Simulation summary

formula; space group; case; method; remark; result
HfZrGe2As2; P4mm; -; r²SCAN+SOC; -; N(E) within ~0.4 eV of EF 0.309 states/eV per atom
Sc₇Ge₂Te₂; Imm2, orthorhombic; neutral Geᵢ, 33-atom cell; r²SCAN+SOC; -; N(E) within ~0.4 eV of EF 0.823 states/eV per atom
SrNi₂Sb₂; P4/nmm, tetragonal; neutral V_Sr, 30-atom cell; r²SCAN; -; N(E) within ~0.4 eV of EF 0.593 states/eV per atom
Ba₂CuAuO₄; P4/mmm, tetragonal; neutral Cuᵢ, 32-atom cell; GGA-PBEsol; -; "N(E) within ~0.4 eV of EF 0.458 states/eV per atom; maximum site-projected spin moment 0.000 Bohr magnetons"
YPb3; Pm-3m; Ca substituting for Y, 12.5% Ca; r²SCAN; doubtful; N(E) within ~0.4 eV of EF 0.501 states/eV per atom
MAX-phase V₂GaC; -; Bi_Ga, 1 in 8; r²SCAN+SOC; -; N(E) within ~0.4 eV of EF 0.614 states/eV per atom
VTa₂NbC₄; R3m, rhombohedral; neutral v_Nb, 32-atom cell; TM; -; N(E) within ~0.4 eV of EF 0.349 states/eV per atom
Sc4NS; C2/m; Cl substituting for N, 1 in 6; HSE12s; -; N(E) within ~0.4 eV of EF 0.551 states/eV per atom